Calculated properties

| formula | symmetry | system | theory | ionization potential [eV] |
|---|---|---|---|---|
| thallium cobalt fluoride Tl$_{2}$CoF$_{4}$ | I4/mmm | (001) facet | r²SCAN | 4.11 |
| barium thorium nitride BaThN$_{2}$ | R$\bar{3}$m | (10$\bar{1}$4) facet | r²SCAN | 2.37 |
| (0001) Sr$_{3}$(BO$_{3}$)$_{2}$ surface | R$\bar{3}$c | - | r²SCAN | 4.74 |
| (100) ZnAl$_{2}$Se$_{2}$S$_{2}$ surface | C2 | - | r²SCAN | 6.24 |
| (11$\bar{1}$) Li$_{3}$Zn$_{2}$SbO$_{6}$ surface | C2/m | - | r²SCAN | 6.35 |
| zirconium selenide ZrSe$_{3}$ | P2$_{1}$/m | (001) facet | r2SCAN+rVV10 | 5.63 |
| (010) AlAsO$_{3}$ surface | Pnma | - | r²SCAN | 5.21 |
| (110) chalcopyrite CdSiSb$_{2}$ surface | - | - | r2SCAN+rVV10 | 4.93 |